crystal, space group, system, theory, remark, result
hcp Ru(0001) / 7.3 C atoms per nm² / CsCl-type NiAl(110) junction, -, "bottom-up layer order, 13:7 surface-cell ratio, up to 1.1% applied strain, close-packed rows parallel", DFT-PBEsol, the same calculation in r2SCAN missed its lab check; an idealized interface; the parted faces rebuild; a lower structure may exist, work of separation (at the weakest cut) 3.83 J/m²
the reaction Mo(C2H5)F4* + H* → MoF4* + C2H6* on Mo(110), -, -, rev-vdW-DF2, this method missed its lab check, activation barrier from the separately adsorbed reactants 1.14 eV
single S adatom on 4% biaxially tensile-strained freestanding monolayer 2H-WS2, -, -, DFT-HSE06, not checked against measurements, binding energy of the free neutral atom to the sheet (positive if bound) 1.59 eV
amorphous Al2O3 with 7.2 OH groups/nm², -, "P atom (bonded to 3 H, and to Al of the surface) of intact adsorbed PH3, surface coverage 0.90 nm⁻²", PBEsol ΔSCF on r2SCAN+rVV10 geometries, "not checked against measurements; one small patch, and a learned potential made the glass; the surface is metastable, as it has a lower form", core-level P 2p3/2 binding-energy shift (relative to P bonded to 3 H in gaseous PH3) -0.02 eV
"Si–Xe pair (neutral atoms, isolated)", -, "lowest state found, impact parameter b = 0, vs. Ecm", scalar-relativistic PBE0, not checked against measurements, distance of closest approach (at 1 eV) 2.276 Å; distance of closest approach (at 3 eV) 2.041 Å; distance of closest approach (at 10 eV) 1.743 Å; distance of closest approach (at 30 eV) 1.451 Å; distance of closest approach (at 100 eV) 1.106 Å; distance of closest approach (at 300 eV) 0.816 Å
the aqueous equilibrium [MoOF4(OH)]⁻ ⇌ [MoO2F4]²⁻ + H⁺, -, -, ωB97M-V/C-PCM//B3LYP-D4 with no outer waters and a literature proton hydration energy, the same calculation in ωB97M-V/SMD missed its lab check, pKa at 25 °C -1.3
"H2Se-adsorbed hydroxylated anatase TiO2 (001) surface, 4.7 terminal OH groups/nm²", -, "molecular adsorption, coverage 0.78 nm⁻²", r2SCAN+rVV10, not checked against measurements; the real surface's reconstruction is left out, adsorption energy (negative if bound) -0.43 eV
bare RuAl(110), -, "C atom (bonded to O and W, and to 2 Ru and Al of the surface; one of 3 alike) of intact adsorbed W(CO)6, coverage 1.00 per nm²", r2SCAN+rVV10, "at best metastable, as a reacted form is lower", bond length C-O 1.24 Å; bond length C-W 2.29 Å; shortest bond length C-Ru (to the surface) 1.96 Å; longest bond length C-Ru (to the surface) 2.26 Å; bond length C-Al (to the surface) 2.35 Å; height above the adsorbate-free surface's top heavy atom 1.5 Å
indium gallium zinc oxide InGaZnO4, "P2/m, monoclinic", "iridium-on-gallium substitution (Ir_Ga), Ga and Zn ordered in rows, charge +1, spin 1/2, about Cs symmetry, nucleus: In with 6 O at 2.16 to 2.23 Å, 5.0 Å from the atom with the most spin, mean of 2 alike", PBEsol on HSE06 geometries, -, quadrupole coupling eQVzz/h of ¹¹⁵In 182 MHz; net spin on the atom (in its Voronoi cell) 0.000 electrons
polar o-phase of Hf0.5Zr0.5O2 (space group Pca2_1) doped with V at 12.5% of cation sites and charge-balanced by vacancies on 3.12% of cation sites, -, "unstressed, a single quasi-random Zr14Hf13V4O64 supercell, uniform P reversal in which polar and spacer layers trade places", r2SCAN+rVV10, -, mean travel of the anions relative to the cations 0.443 Å; effective charge of an anion over its travel -1.94 e
amorphous In-Ga-Zn oxide (In:Ga:Zn = 4:2:3), -, "O atom (bonded to 2 In and 1 Zn; 3.43 Å from the defect) at interstitial H (charge -1; as a hydroxyl; nearest metals In at 2.6 Å, In at 2.8 Å, Zn at 2.8 Å, In at 2.9 Å and Zn at 3.0 Å)", DFT-r2SCAN, "such values missed their lab check; a learned potential made the glass; it may ionize in a larger cell; metals trap two of the electrons, and in HSE06 such forms are almost never as stable as charge +1", quadrupole coupling C_Q of ¹⁷O 4.88 MHz; field-gradient asymmetry η 0.61
bare W(110), -, "bis(cyclopentadienyl)dimethylhafnium adsorbed on a full inhibitor layer of acetylacetone (enol) (bound by Hacac → C5H7O2* + ½ H2; 2.7 per nm²), 1.48 nm² cell", transition-state theory on rev-vdW-DF2//r2SCAN+rVV10, not checked against measurements; with estimated vibrations, log10 of the rate constant of molecular desorption in s⁻¹ (150 °C) 12.5
transition state in the aqueous oxidation of the Si-Si bond of Si(OH)3-SiH3 (a cluster model of silicon) by HOCl, -, "3 further explicit waters, etchant at 1 mol/L, one-step oxidation; at this point: 2 Si-O bonds form, Si-Si breaks, O-Cl breaks and 3 H transfers", B3LYP-D4/C-PCM, -, Si-Si distance (bond to the leaving group) 2.364 Å; magnitude of the imaginary frequency 520 cm-1; Si-O distance (forming bond) 2.027 Å; angle between the forming bond and the bond to the leaving group 81 degrees
reaction Al(C2H5)3* → Al(C2H5)2* + C2H5* on Al/Ni-terminated NiAl(110) precovered with 3.2 C2H5 per nm², -, supercell area of 0.94 nm², harmonic transition-state theory on optB88-vdW//rev-vdW-DF2, "the same calculation in rev-vdW-DF2 missed its lab check on clean surfaces' barriers; the saddle has no imaginary mode on a rigid slab; may be too fast, as any rise to the separated fragments isn't counted", "log10 of the forward rate constant in s⁻¹ (200 °C) 10.9; log10 of the forward rate constant in s⁻¹ (300 °C) 11.2; log10 of the forward rate constant in s⁻¹ (400 °C) 11.4; log10 of the reaction probability per collision from the gas (300 °C, if the layer doesn't block it) -0.2"
a-Ga-Zn-O (cation ratio Ga:Zn = 5:1), -, "Ga atom (neighbours O at 1.82, 1.85 and 1.86 Å; H at 1.60 Å; nearest metal Zn at 3.10 Å; 1.6 Å from the defect) at an O vacancy holding one H (charge +1; as H on metal; the missing O was bonded to 2 Ga and 2 Zn; nearest metals Ga at 1.9 Å, Zn at 2.0 Å, Zn at 2.3 Å, Ga at 2.4 Å and Ga at 3.2 Å)", LAK ΔSCF on r2SCAN geometries, "not checked against measurements; a learned potential made the glass; without the cell's charged background, about 0.2 eV higher per unit of positive charge", core-level Ga 2p binding-energy shift (relative to its element's mean in the defect-free film) 0.22 eV
RhCl3 adsorbate on Si-terminated RhSi(011) with the MnP structure (lattice axes b < a < c), -, -, detailed balance with unit sticking on RPBE//rev-vdW-DF2, "the same calculation in rev-vdW-DF2 missed its lab check on binding energies; some starts fell apart, so it may be short-lived", log10 of the desorption rate constant in s⁻¹ (200 °C) -17.0; log10 of the desorption rate constant in s⁻¹ (300 °C) -10.9; log10 of the desorption rate constant in s⁻¹ (400 °C) -6.6
amorphous In-Zn oxide (In:Zn = 1:5), -, "O atom (bonded to 1 In and 3 Zn; 3.28 Å from the defect) at an O vacancy holding one H (charge -1; as H on metal; the missing O was bonded to 4 Zn; nearest metals Zn at 1.8 Å, Zn at 1.9 Å, Zn at 2.2 Å, Zn at 2.8 Å and Zn at 3.4 Å)", LAK on r2SCAN geometries, "such values missed their lab check; a learned potential made the glass; it may ionize in a larger cell; metals trap two of the electrons, and in HSE06 such forms are almost never as stable as charge +1", quadrupole coupling C_Q of ¹⁷O 5.23 MHz
α-cristobalite SiO2(101) with 4.9 single silanols per nm², -, "band of the Si-O stretch of OH bonded to Hf and Si (mixed with the motion of the slab's own bonds; one mode per cell) at the reacting site after the step O-H* + HfCl4 → O-HfCl3* + HCl, 1.6 nm² cell", r2SCAN+rVV10, "such values missed their lab check in r2SCAN+rVV10; the product may have lower forms; less sure, as it couples to atoms that were held", harmonic wavenumber 829 cm-1; harmonic wavenumber with D in place of H 809 cm-1
Al3Sc intermetallic, "Pm-3m, cubic", "silicon-on-aluminum substitution (Si_Al), rich conditions defined by equilibrium with the elemental solids or by vacancy formation energies falling to zero, other intermetallic or compound phases disregarded", PBEsol on r2SCAN geometries, not checked against measurements, "solution energy (Al-rich, Si from bulk Si) 0.17 eV; solution energy (Sc-rich, Si from bulk Si) -0.46 eV"
star-C4 adsorbed on Al/Ir-terminated IrAl(110), -, star-C4: three bare carbon atoms around a fourth, rev-vdW-DF2, -, net Bader charge on the adsorbate -1.94 e; work function change on adsorption (one adsorbate per 1.02 nm²) -0.05 eV; highest harmonic wavenumber of the adsorbate 1098 cm-1
β-Si3N4(0001) surface terminated with 6.0 NH2 and 6.0 NH per nm², -, "band of the free N-H stretch of weakly hydrogen-bonded NH2 bonded to Si (one mode per cell) at the reacting site after the step N-HfCl3* + NH3 → N-HfCl2(NH2)* + HCl (earlier: HfCl4 binds at N-H and loses Cl as HCl), 1.5 nm² surface cell", DFT-PBEsol, the product may have lower forms, mean length of the stretching bonds 1.022 Å
the aqueous cleavage of the Si-Si bond of Si(GeH3)(SiH3)(OH)-SiH3 (a cluster model of SiGe) by F⁻, -, "3 further explicit waters, etchant at 1 mol/L, associative path", ωB97M-V/SMD//B3LYP-D4, this method missed its lab check; the change with temperature is unreliable, "Gibbs energy barrier at 80 °C (largest rise from the reactants or any minimum reached first) 76.2 kJ/mol; log10 of the Eyring rate per bond in s⁻¹ (80 °C, 1 mol/L of etchant) 1.6"
gaseous Te(SH), -, name: (sulfanyl)tellurium, ωB97M-V//ωB97X-D3(BJ), -, change in the anion's energy on relaxing from the neutral's geometry -0.12 eV
"SiMe4 adsorbed on fluorinated monoclinic ZrO2(-111), with 18.0 F per nm²", -, "molecular adsorption, coverage 0.75 nm⁻²", ωB97M-V//r2SCAN+rVV10, "not checked against measurements; the surface is metastable, as it has a lower form", adsorption energy (negative if bound) -0.46 eV